tetragonal HfO₂:La,V (P42/nmc, 3.12% La and 3.12% V relative to all cations), zero external stress, random alloy modelled by one Hf₃₀LaVO₆₄ SQS; DFT-PBEsol (remark: not checked against measurements; the tetragonal cell is distorted, and is tetragonal only on average); calculated band gap Eg (counting any defect levels) 2.34 eV
amorphous Ga-Zn oxide (Ga:Zn = 5:1), Ga atom (neighbours O at 1.79, 1.82, 1.89 and 1.90 Å; nearest metal Ga at 2.89 Å; 4.61 Å from the defect) at an O vacancy with two H 2.3 and 2.4 Å away (charge +1; as H2; the missing O was bonded to 3 Ga; the metals nearest to the vacant site are Ga at 1.7 Å, Ga at 2.6 Å, Ga at 2.8 Å, Ga at 2.9 Å and Ga at 3.4 Å); HSE06 on r2SCAN geometries (remark: not checked against measurements; a learned potential made the glass; this method's Ga and In couplings were 30 to 70% too small in two measured radicals; the isotropic part lacks core polarization; this form is never the stable one in HSE06); isotropic hyperfine coupling a_iso of gallium-69 19.1 MHz; smallest-magnitude principal value of the ⁶⁹Ga hyperfine tensor 18.4 MHz; intermediate-magnitude principal value of the ⁶⁹Ga hyperfine tensor 18.7 MHz; largest-magnitude principal component of the gallium-69 hyperfine interaction 20.3 MHz
Zn₂SnO₄ (P₄₁₂₂) with substitutional Mo_Sn on 6.25% of Sn sites, 7.7×10²⁰ /cm³, periodic neutral impurities, r2SCAN lattice of the undoped host, spin-orbit coupling neglected; DFT (r2SCAN) (remark: not checked against measurements); calculated center of gravity of the majority-spin in-gap impurity band relative to the valence-band maximum 1.77 eV; calculated lower edge of the majority-spin in-gap impurity band relative to the VBM 1.68 eV; calculated in-gap IB maximum, E_max − Ev (majority spin) 1.86 eV; fractional occupancy f of the majority-spin impurity band within the gap 100 %; proportion of the impurity-induced majority-spin gap states residing on molybdenum 73 %; proportion of the impurity-induced majority-spin gap states on the molybdenum atom's nearest neighbours 16 %
amorphous gallium zinc oxide with an atomic Ga:Zn ratio of 2:1, O atom (of a hydroxyl; neighbours Ga at 1.88 Å (which has 5 O), Zn at 2.09 Å (5 O); H at 0.966 Å; 0.97 Å from the defect) at interstitial H (charge -1; as a hydroxyl; nearest metals Ga at 2.4 Å, Zn at 2.7 Å, Ga at 2.7 Å, Ga at 3.0 Å and Zn at 3.1 Å); LAK on r2SCAN geometries (remark: such values missed their lab check; a learned potential made the glass; metals trap two of the electrons); oxygen-17 quadrupolar coupling C_Q -7.06 MHz; electric field gradient asymmetry parameter 0.42
(0001) face of 4H-SiC fully covered with OH, one on each surface Si atom, ordered monolayer of the aminosilane C14H16F17NSi (O-H* + R-SiMe2(NMe2) → O-SiMe2R* + HNMe2, R = 1H,1H,2H,2H-perfluorodecyl); BEEF-vdW on rev-vdW-DF2 geometries (remark: not checked against measurements; on the hexagonally stacked one of this polytype's two terraces; a small difference, which magnifies errors; at one density or more, the reference surface relaxed to a lower form); reaction energy per additional molecule as coverage goes from 2.04 to 2.44 nm⁻² (negative if favourable) 0.5 eV; reaction energy per additional molecule as coverage goes from 2.44 to 3.05 nm⁻² (negative if favourable) -0.6 eV
W(110)-(2×1) with 0.5 ML of O in threefold hollow sites, surface O atom (bonded to 3 W, and to Mo of the adsorbate; 0.1 Å above the adsorbate-free surface's top heavy atom) beside the adsorbed product of the step MoO2Cl2 → MoO2Cl* + Cl*, coverage = 0.88/nm2; r2SCAN on r2SCAN+rVV10 geometries (remark: the product may have lower forms); Bader charge on O in the ground state -1.18 e; O Bader charge (core-hole state, incl. hole charge) -0.79 e
O vacancy with 2 N in place of 2 O beside it near the interface of amorphous HfO2 on monolayer MoS2, distance from interface 1 into the amorphous HfO₂: 1.1 Å; TASK (remark: one site in one model; a metastable level in HSE06; involves a charge at which two N have bonded as N2 or its anion; the defect moves or rebonds away from this site; includes a wider rearrangement of the stack; the same calculation in HSE06 missed its lab check); thermodynamic charge transition level ε(+5/+4) relative to the valence band maximum of monolayer MoS₂ 1.46 eV
F-modified Si(100) (13.5 F nm⁻² added to the bare p(2×2) buckled-dimer reconstruction), one impact of a neutral 35 eV Ar atom, normal incidence, impact parameter 0.72 Å to F (1.0 Å above the top) and 1.81 Å to Si (0.2 Å below the top), slab at 0 K, at the instant of peak force on the projectile; r2SCAN+rVV10 on r2SCAN geometries (remark: not checked against measurements; one trajectory, not a mean); potential energy with respect to the substrate at rest and the projectile at infinite separation 11.54 eV
cubic Co [Fm3̄m], substitutional germanium impurity (GeCo); RPBE (remark: this method missed its lab check); trace of the relaxation volume tensor 2.2 Å³; slope of the defect formation energy versus biaxial strain in the (111) plane (tensile positive) -37 meV/%; slope of defect formation energy vs. axial tensile strain, uniaxial stress in the [100] direction -7 meV/%
am-In₂O₃, O atom (bonded to 4 In at 2.16 to 2.24 Å), melt-quench model no. 5, without defects; HSE06 on r2SCAN geometries (remark: such values missed their lab check; a learned potential made the glass); oxygen-17 quadrupolar coupling C_Q 2.21 MHz
a-InGaZnO (In:Ga:Zn = 10:1:1), O atom (bonded to 4 In; 3.11 Å from the defect) at an O vacancy holding one H (charge +1; as H on metal; the missing O was bonded to 1 In, 1 Ga and 1 Zn; nearest metals Ga at 1.8 Å, Zn at 2.0 Å, In at 2.2 Å, In at 3.3 Å and In at 3.7 Å); DFT (r2SCAN) (remark: not checked against measurements; a learned potential made the glass; the structure isn't a minimum in HSE06; without the cell's charged background, about 0.2 eV higher per unit of positive charge; with the core hole its sign may differ); O 1s binding energy shift in the initial-state approximation, relative to the O mean in the pristine film 0.17 eV; ΔEB(O 1s, initial state) with respect to the same site in the defect-free cell 0.12 eV
intermediate in the aqueous cleavage of the Ge-Ge bond of GeH(GeH3)2-GeH3 (a cluster model of germanium) by NH2O⁻, 3 further explicit waters, etchant at 1 mol/L, direct path with no adduct; at this point: with the bond broken and a new group on the center; ωB97M-V/SMD//B3LYP-D4; intrinsic atomic orbital (IAO) charge on the Ge center 0.55 e; leaving-germanium IAO charge -0.41 e; Ge-O WBO (newly formed bond) 0.67
amorphous indium zinc oxide with an atomic In:Zn ratio of 1:1, O atom (bonded to 1 In and 3 Zn; 3.75 Å from the defect) at an O vacancy holding one H (charge +1; as H on metal; the missing O was bonded to 1 In and 3 Zn; nearest metals Zn at 2.0 Å, In at 2.2 Å, Zn at 2.3 Å, In at 3.0 Å and Zn at 3.1 Å); DFT (r2SCAN) (remark: such values missed their lab check; a learned potential made the glass; includes a lasting rearrangement of the glass); oxygen-17 quadrupolar coupling C_Q 2.07 MHz; electric field gradient asymmetry parameter 0.42
a rearranged form of bare C54-TiSi2(001), after adsorbing 7.7 Cl per nm², 1.57 nm² cell; r2SCAN+rVV10 (remark: a rebuilt layer, which a real surface needn't reach); q_Si from Bader analysis before modification, averaged over surface Si that will bond to 1 added Cl -0.69 e; mean Bader charge of surface Si bonded to 1 added Cl, after modification 0.05 e
single Au adatom on Pt(111) with both in-plane lattice constants reduced by 1.5%; r2SCAN+rVV10 (remark: not checked against measurements; the program warned about an electronic state); hopping barrier along the easiest diffusion direction 0.184 eV
P on Si's site near the interface of SiO2 on Si0.75Ge0.25(001) strained to Si, 1.1 Å from interface 1 in a-SiO₂, coordinated by 4 O; hybrid DFT (HSE06) (remark: one site in one model; a metastable level; this method missed its lab check); ε(0/-1) − E_VBM, Si₀.₇₅Ge₀.₂₅ 0.10 eV; trap level (0/-1) below EC of Si₀.₇₅Ge₀.₂₅ 0.82 eV; thermodynamic charge-state transition energy (0/-1) measured from the valence band top of amorphous SiO₂ 3.91 eV; EC − Et (0/-1, a-SiO₂) 3.56 eV
iridium (111) surface, bare before adsorption, with 7.9 × 10¹⁴ O atoms/cm² adsorbed, removal of one surface atom as IrO2(g), surface unit cell of 0.76 nm²; r2SCAN+rVV10 (remark: not checked against measurements; an upper bound); lowest-energy removal cost among the sites examined, any ligands taken off the surface 6.52 eV
B3 AlP, palladium dopant on an aluminum site (PdAl); DFT (r2SCAN); palladium Bader net charge at a total defect charge of -1 -0.02 e; palladium Bader net charge at a total defect charge of -2 -0.13 e
wurtzite ZnO, clean (101̄0) surface, ordered monolayer of the phosphonic acid C6H7O3P (R-PO(OH)2 → RPO3H* + H*, R = phenyl, H* on a surface anion); BEEF-vdW on rev-vdW-DF2 geometries (remark: this kind of calculation missed its lab check; at one density or more, protons moved, so the layer isn't quite the equation's product); grafting density σ with minimum energy per molecule (σ = 2.39, 2.98 or 3.98) 2.39 molecules/nm²
ferroelectric LiNbO3 [R3c], Br on O's site; r2SCAN with HSE06 band edges (remark: such peaks were too low in GaN; this method missed its lab check on levels); Eem (radiative e⁻ capture, initial charge +2) 2.63 eV
gaseous BF(NH3), name: amminefluoroboron; binary-encounter-Bethe (BEB) theory on G0W0 levels//ωB97X-D3(BJ) (remark: this method missed its lab check); total electron ionization (EI) cross-section maximum 6.35 Å²
dmap adsorbed on Al/Ni-terminated NiAl(110) precovered with 6.4 O per nm², 0.94 nm² cell, dmap: 1-dimethylamino-2-propoxide; rev-vdW-DF2 (remark: the search may have missed a lower arrangement of the layer); shortest O–Al bond length between adsorbate and surface 1.91 Å; shortest O–Ni bond length between adsorbate and surface 2.12 Å; shortest N–Al bond length between adsorbate and surface 2.19 Å; longest C-C bond length in the adsorbate 1.52 Å; d(C–O) in the adsorbate 1.47 Å; length of the longest C-N bond within the adsorbed species 1.49 Å
parallel bilayer of CdI2-type ZnBr2 on SnS2 in AbC CaB stacking, stacking sequence read from the bottom up, capital letters denote anions, lattice-matched by strain; HSE06-D3(BJ) on r2SCAN+rVV10 geometries (remark: not checked against measurements); electrostatic potential difference (vacuum above minus vacuum below) 12.4 mV
gaseous NbF5(thf)⁻, doublet, anion of: pentafluoro(tetrahydrofuran)niobium; ωB97X-D3(BJ); widest angle at niobium between Nb–F and Nb–O bonds 179 °